{"compound": "the reaction cyclo[C(CH(CH3)2)CHCHC(CH3)(O)CHCH]* → cymene* + O* on Ru(10-15)", "system": "cymene: p-cymene", "method": "RPBE//rev-vdW-DF2", "barrier height from the adsorbed reactant to the transition state [eV]": 0.20}
{"compound": "amorphous 4:2:3 indium-gallium-zinc oxide", "system": "O atom (bonded to 2 In and 1 Zn; to 1 In, 1 Ga and 1 Zn without the defect; 2.52 Å from the defect) at an O vacancy holding one H (charge -1; as H on metal; the missing O was bonded to 1 In, 1 Ga and 1 Zn; nearest metals Zn at 1.8 Å, In at 1.8 Å, In at 2.8 Å, In at 2.9 Å and Ga at 3.1 Å)", "method": "HSE06 on r2SCAN geometries", "remark": "such values missed their lab check; a learned potential made the glass; metals trap two of the electrons, and in HSE06 such forms are almost never as stable as charge +1", "¹⁷O quadrupolar coupling constant C_Q [MHz]": 1.79}
{"compound": "gas-phase dissociation WF5(SMe) → WF4(SMe) + F", "method": "ωB97M-V//ωB97X-D3(BJ)", "remark": "not checked against measurements", "energy required to break the bond at T = 0 K [eV]": 4.03}
{"compound": "(110)-cut slab of B1-MgO (Fm-3m) with 10 cationic layers and vacuum on both sides", "system": "2×2 in-plane cell, uptake of 7 H2O per face per 50 Å²", "method": "one-shot HSE06 on r2SCAN+rVV10 orbitals and geometries", "remark": "this method missed its lab check; some molecules are loosely bound and turn easily; sensitive to the arrangement of H; the k-mesh can miss a band edge", "depth of the bulk valence band maximum below the average of the two surface vacuum levels [eV]": 7.91}